Computed values

Q: What does rev-vdW-DF2 give for an ordered monolayer of the thiol C12H23F3S (R-SH → RS* + ½ H2, R = 12,12,12-trifluorododecyl) on bare Pt(111) (3.75 molecules per nm², 1 per cell) (remark: this kind of calculation missed its lab check)?
A: The ML thickness (top atom of uncoated substrate to top atom of film, leaving out H) is 13.5 Å.

Task: estimate the rev-vdW-DF2 result for an ordered monolayer of the sulfonic acid C4H10O3S (R-SO3H → RSO3* + H*, R = butyl, H* on a surface anion) on bare AlN(10-10) (2.59 molecules per nm², 2 per cell) (remark: this kind of calculation missed its lab check).
Answer: ML thickness (top atom of uncoated substrate to top atom of film, leaving out H) 5.1 Å